Task: estimate the HSE06 result for Cs2VIBr5 (space group I4mm).
Answer: calculated direct band gap 1.32 eV

Task: estimate the r2SCAN+U result for SrFeTeO6 (space group P-31c).
Answer: calculated direct band gap 0.48 eV and calculated E_gap with SO coupling 0.36 eV

Task: estimate the r2SCAN+rVV10 result for Cd3Ge5Cl16 (space group Cm).
Answer: calculated direct band gap 3.61 eV

Task: estimate the HSE06 result for Na2PaTaN4 (space group P2/m).
Answer: calculated direct band gap 2.59 eV, calculated E_gap with SO coupling 1.69 eV and calculated direct gap E_g,dir with spin-orbit coupling included 2.61 eV